PbSrSO6 in P312, trigonal | HISS+SOC | volume: 13.1 Å³/atom